Computed values

Ba2NiSeO6 (space group P6_3mc); hybrid DFT (HSE06); theoretical density 6.39 g/cm^3; E_compound − E_competing phases 50 meV atom⁻¹
Cu2Au4O3 (space group C2); DFT (r2SCAN); theoretical density 13.42 g/cm^3; E_compound − E_competing phases 30 meV atom⁻¹; crystal binding energy relative to isolated atoms 3.69 eV per atom; D(E_F) 0.26 per eV per atom
Ru7C (space group R-3m); DFT (r2SCAN); theoretical density 11.66 g/cm^3; E_compound − E_competing phases 82 meV atom⁻¹; crystal binding energy relative to isolated atoms 6.38 eV per atom; D(E_F) 0.68 per eV per atom
Cu3GaO3 (space group P-1); DFT (r2SCAN); theoretical density 6.43 g/cm^3; E_compound − E_competing phases 66 meV atom⁻¹; crystal binding energy relative to isolated atoms 4.31 eV per atom; D(E_F) 0.01 per eV per atom